Simulation summary

PBEsol ΔSCF on r2SCAN+rVV10 geometries gives a C atom (bonded to H, 2 C and Ru; one of 5 alike) of intact adsorbed RuCpEt(CO)2 on clean Mo(110) surface (at a coverage of 0.89/nm²) (remark: not checked against measurements) a core-level C 1s binding-energy shift (relative to C bonded to H, 2 C and Ru in gaseous RuCpEt(CO)2, after adding the adsorbate-free surface's work function) of -1.33 eV.
DFT (r2SCAN) gives B at the W Σ3 (112) symmetric tilt GB with [1-10] tilt axis (bcc) (areal solute density 1/0.74 nm⁻²) (remark: not checked against measurements) a surface segregation energy from an interstitial site in bulk W, solute at its most stable site on either fracture surface (negative if bound) of -2.78 eV.
DFT (PBEsol) predicts that B randomly substituted for C in WC (P-6m2) (defect-to-lattice-site ratio 2.9:100, corresponding to 6% of the carbon positions) has a root mean square deviation (RMSD) of atomic positions from the lattice sites of 0.01 Å and a largest principal strain against the perfect crystal at equal volume (in any cell, uncertain by up to 2 points) of 0.1 %.
RPBE + transition-state theory with a kT/h prefactor gives non-defect Al-O bond near the interface of a-In3GaZn2O8 covered by a-Al2O3 (0.0 Å into the amorphous Al2O3 from interface 1, total charge 0, reaction: among the atoms of Al-O + H2, a step that breaks In-O, In-O, Zn-O, O-Al, O-Al, Al-O and H-H and forms Ga-H, Ga-O, In-H, Zn-O, Zn-O, O-Al, O-H and Al-O) (remark: one path at one site in one model; a more direct path may be much lower; may include a change elsewhere in the stack; not checked against measurements) a log10 of the forward rate constant (s⁻¹) from the ZPE-corrected barrier at 125 °C of -18.4, a log10 of the forward rate constant (s⁻¹) from the ZPE-corrected barrier at 400 °C of -5.4, a log10 of the backward rate constant in s⁻¹, including ZPE correction, at 125 °C of -15.4 and a log10 of the backward rate constant in s⁻¹, including ZPE correction, at 400 °C of -3.6.
DFT (PBEsol) predicts that Zr-site Sn neighboring a missing Zr atom in m-ZrO2 (at the global minimum of its migration energy profile) (remark: a rival form or path lies close; not checked against measurements) has a V_rel (q = -4, EF = VBM) of 12.6 Å^3 and a relaxation volume for q = -4, EF at the CBM of 8.8 Å^3.
transition-state theory on rev-vdW-DF2//r2SCAN+rVV10 gives the etch step (*Ge)2(*GeH)Si(OH) + HF(g) + HF(g) → (*Ge)2(*GeH)SiF + HF(g) + H2O(g) (HF replacing OH, with a second HF as the proton's relay) on OH/H-terminated Si0.5Ge0.5(100) (OH on Si and H on Ge in each dimer, alternating sides of the row) (Si site with initial bond lengths Si-O 1.66 Å and Si-Ge 2.39, 2.39, 2.46 Å, breaking the 1.66 Å bond, 1.22 nm² cell) (remark: r2SCAN+rVV10 missed its lab check on barriers; one random arrangement of the alloy) a log₁₀ of the surface reaction rate constant k (s⁻¹) from the adsorbed state at 25 °C of 0.1, a log₁₀ of the surface reaction rate constant k (s⁻¹) from the adsorbed state at 250 °C of 5.0 and a log₁₀ of the surface reaction rate constant k (s⁻¹) from the adsorbed state at 600 °C of 7.6.
DFT (r2SCAN) predicts that an O atom (bonded to 1 In, 2 Ga and 1 Zn; 3.16 Å from the defect) at an O vacancy holding one H (charge +1; as H on metal; the missing O was bonded to 2 In and 1 Ga; nearest metals In at 2.0 Å, In at 2.4 Å, Ga at 2.4 Å, Ga at 3.2 Å and Zn at 3.5 Å) in non-crystalline In–Ga–Zn oxide with [In]:[Ga]:[Zn] = 3:1:2 (remark: not checked against measurements; a learned potential made the glass; without the cell's charged background, about 0.2 eV higher per unit of positive charge; with the core hole its sign may differ) has an initial-state chemical shift of the O 1s binding energy from its mean in the defect-free film of 0.04 eV and an initial-state O 1s core-level shift (CLS) from the same atom's binding energy in the pristine structure of 0.30 eV.
LDA + Kubo-Greenwood on PBEsol geometries gives randomly placed Si vacancies in RhSi (Pnma) (6.0 per 100 lattice sites, or 12% of the Si sites, atoms at rest, averaged over directions) (remark: not checked against measurements; may be somewhat high, as the method gives the perfect crystal a resistivity too; the host has few or slow carriers, so it may be off severalfold; a cell changed shape, which a film might not allow) a ρ0 of 181 μΩ·cm and a ρ_res/c (c = defect concentration) of 30 μΩ cm per % of sites.
DFT (r2SCAN) predicts that WSi2 (I4/mmm) (C11b lattice, shear plane (110), shear direction [1-11], 8 GPa isotropic pressure maintained, all other σij relaxed, σ and ε taken from the pressurized state) has a separation of the neighboring silicon atoms pulled apart most when sheared to 0% strain of 2.596 Å, a separation of the neighboring silicon atoms pulled apart most when sheared to 1.4% strain of 2.611 Å, a separation of the neighboring silicon atoms pulled apart most when sheared to 3.5% strain of 2.637 Å, a separation of the neighboring silicon atoms pulled apart most when sheared to 7% strain of 2.683 Å, a separation of the neighboring silicon atoms pulled apart most when sheared to 10.5% strain of 2.733 Å and a separation of the neighboring silicon atoms pulled apart most when sheared to 14% strain of 2.784 Å.
rev-vdW-DF2 gives *CH2CHCHCH2O → *CH2CHCHCHO + *H over Rh(111) (remark: this method missed its lab check) an activation energy from the adsorbed reactant of 0.24 eV.
LAK on r2SCAN geometries gives a Ga atom (bonded to 5 O at 1.90 to 1.99 Å) in amorphous Ga-Zn-O with Ga:Zn = 2:1 (sample 1, generated by quenching, no defect introduced) (remark: such values missed their lab check; a learned potential made the glass) a ⁷¹Ga C_Q of -14.3 MHz.
PBE0-D3(BJ)//ωB97X-D3(BJ) predicts that the gas-phase dissociative ionization e⁻ + GeF(OH)3 → GeF(OH)2 + OH⁺ + 2 e⁻ (remark: not checked against measurements) has a thermochemical threshold Eth(0 K) of 17.22 eV.